DFT results

| formula | case | theory | remark | result |
|---|---|---|---|---|
| InGaZnO₄ in a low-density amorphous state at 5.53 g/cm³ | O atom (bonded to 2 In, 1 Ga and 1 Zn; 3.95 Å from the defect) at an O vacancy (charge 0; the missing O was bonded to 1 In, 1 Ga and 1 Zn; nearest metals Ga at 1.6 Å, In at 1.8 Å, Zn at 1.9 Å, Zn at 3.1 Å and Zn at 3.1 Å) | r²SCAN | such values missed their lab check; a learned potential made the glass; includes a lasting rearrangement of the glass | ¹⁷O quadrupolar coupling constant C_Q -2.59 MHz; asymmetry ηQ of the quadrupole coupling tensor 0.61 |
| amorphous In-Ga-Zn oxide (In:Ga:Zn = 4:2:3) | O atom (bonded to 2 In, 1 Ga and 1 Zn; to 2 In and 1 Ga without the defect; 2.76 Å from the defect) at an O vacancy (charge 0; the missing O was bonded to 3 In and 1 Zn; nearest metals In at 1.8 Å, Zn at 1.8 Å, In at 2.5 Å, In at 3.1 Å and Zn at 3.6 Å) | LAK on r2SCAN geometries | such values missed their lab check; a learned potential made the glass | ¹⁷O quadrupolar coupling constant C_Q 2.66 MHz |
| amorphous In-Ga-Zn-O (In:Ga:Zn = 1:1:2) | O atom (bonded to 1 In and 3 Zn; 3.09 Å from the defect) at interstitial H (charge +1; as a hydroxyl; nearest metals Ga at 2.3 Å, Zn at 2.4 Å, Ga at 2.7 Å, Zn at 2.9 Å and Ga at 3.6 Å) | r²SCAN | such values missed their lab check; a learned potential made the glass | ¹⁷O quadrupolar coupling constant C_Q 0.73 MHz; asymmetry ηQ of the quadrupole coupling tensor 0.85 |
| Ga₂O₃ in the amorphous state | O atom (bonded to 3 Ga at 1.84 to 1.93 Å), melt-quench model no. 3, without defects | r2SCAN with semicore states | such values missed their lab check; a learned potential made the glass | ¹⁷O quadrupolar coupling constant C_Q 5.15 MHz |
| amorphous In-Ga-Zn oxide (In:Ga:Zn = 3:1:2) | O atom (bonded to 3 In and 1 Zn at 2.00 to 2.38 Å), defect-free, quenched sample 3 | r2SCAN with semicore states | such values missed their lab check; a learned potential made the glass | ¹⁷O quadrupolar coupling constant C_Q -2.71 MHz |
| amorphous In-Ga-Zn oxide (In:Ga:Zn = 1:3:2) | O atom (bonded to 2 In and 1 Ga; 3.11 Å from the defect) at interstitial H (charge +1; as a hydroxyl; nearest metals Ga at 2.3 Å, Zn at 2.7 Å, In at 2.7 Å, Ga at 2.9 Å and In at 2.9 Å) | LAK on r2SCAN geometries | such values missed their lab check; a learned potential made the glass | ¹⁷O quadrupolar coupling constant C_Q 5.35 MHz |
| In₂O₃ in the amorphous state | O atom (bonded to 4 In; 3.85 Å from the defect) at interstitial H (charge +1; as a hydroxyl; nearest metals In at 2.9 Å, In at 2.9 Å, In at 2.9 Å, In at 3.1 Å and In at 3.1 Å) | HSE06 on r2SCAN geometries | such values missed their lab check; a learned potential made the glass | ¹⁷O quadrupolar coupling constant C_Q 2.32 MHz |
| amorphous In-Ga-Zn-O (In:Ga:Zn = 2:1:1) | O atom (bonded to 2 In and 1 Ga; 2.41 Å from the defect) at interstitial H (charge -1; as H on metal; nearest metals Ga at 1.5 Å, In at 2.3 Å, In at 2.9 Å, In at 3.1 Å and In at 3.3 Å) | LAK on r2SCAN geometries | such values missed their lab check; a learned potential made the glass; usually not the lowest form at this charge; includes a lasting rearrangement of the glass | ¹⁷O quadrupolar coupling constant C_Q 5.52 MHz |
| amorphous In-Ga-Zn-O (In:Ga:Zn = 2:2:1) | O atom (bonded to 1 In and 2 Ga at 1.81 to 2.12 Å), melt-quench model no. 2, without defects | HSE06 on r2SCAN geometries | such values missed their lab check; a learned potential made the glass | ¹⁷O quadrupolar coupling constant C_Q -4.39 MHz |
| amorphous In-Ga-Zn-O (In:Ga:Zn = 4:1:1) | O atom (bonded to 3 In and 1 Zn; 3.40 Å from the defect) at an O vacancy holding one H (charge -1; as H on metal; the missing O was bonded to 2 In and 1 Ga; nearest metals In at 1.7 Å, In at 1.8 Å, In at 2.1 Å, In at 3.0 Å and In at 3.6 Å) | r²SCAN | such values missed their lab check; a learned potential made the glass; it may ionize in a larger cell; metals trap two of the electrons, and in HSE06 such forms are almost never as stable as charge +1 | ¹⁷O quadrupolar coupling constant C_Q 1.16 MHz; asymmetry ηQ of the quadrupole coupling tensor 0.48 |